With r2SCAN, we obtain for Co<sub>3</sub>ZnO<sub>4</sub> (Pmn2<sub>1</sub>) a calculated density of 5.45 g/cm³ and an atomization energy per atom of 4.60 eV per atom. Calculations on Mn<sub>2</sub>SiO<sub>4</sub> (I-42m) with r²SCAN+U yield a calculated density of 3.52 g/cm³. Measurements on Mn2SiO4 (orthorhombic, Pnma) find a density of 4.11 g/cm³ (298 K).